* NbZrN₂ in C2/m: DFT-r2SCAN mean distance from the Nb site to its 6 nearest neighbours 2.246 Å